Computed values

r²SCAN+rVV10 predicts that the band of the bend of OH bonded to Si (one mode per cell) at the reacting site before the step O-H* + SiMe3(NMe2) → O-SiMe3* + HNMe2 on α-quartz SiO2(10-10) surface with 7.6 vicinal silanols/nm² (1.3 nm² supercell) (remark: not checked against measurements) has an IR band intensity per simulation cell (electric field along the surface normal) of 16 km/mol.